First-principles data

Compound  Space group  System  Functional  Remark  Seebeck coefficient α for a doping density of 1e+18/cm³ at room temperature [μV/K]  Seebeck coefficient α for a doping density of 1e+19/cm³ at room temperature [μV/K]  Seebeck coefficient α for a doping density of 1e+20/cm³ at room temperature [μV/K]  Seebeck coefficient α for a doping density of 1e+21/cm³ at room temperature [μV/K]
WO2F2  Pmc21  holes  r²SCAN + spin-orbit coupling  -  629  430  232  53
cubic CaTiO3  Pm-3m  electrons  r²SCAN + spin-orbit coupling  -  -593  -396  -209  -75
C10H14CdN4O4  #2  mobile holes (h⁺)  r²SCAN + spin-orbit coupling  -  713  515  315  102
Cs2NaTbCl6  Fm-3m  electrons  HSE06 hybrid DFT  -  -646  -448  -255  -100
Ba2GeS4  #11  mobile holes (h⁺)  HSE06 + spin-orbit coupling  -  554  357  173  39
CaAgInF6  #102  mobile holes (h⁺)  HSE06 + spin-orbit coupling  -  807  608  409  205
BaSr2O3  P-3m1  electrons  r²SCAN + spin-orbit coupling  -  -526  -329  -148  -38
CaC2-type BaO2  -  mobile holes (h⁺)  HSE06 + spin-orbit coupling  -  717  519  325  157
Sr2MgWN4  #59  negative charge carriers (e⁻)  HSE06 + spin-orbit coupling  -  -546  -348  -158  -35
Mg2SnSiAs4  #82  mobile holes (h⁺)  HSE06 + spin-orbit coupling  -  481  296  149  53
Ti(CO3)2  #14  mobile holes (h⁺)  r²SCAN + spin-orbit coupling  -  642  446  266  142
C6H12MgO14P2  #2  mobile holes (h⁺)  HSE06 + spin-orbit coupling  The holes are so heavy that they may hop rather than move in bands, which the calculation assumes  710  511  314  131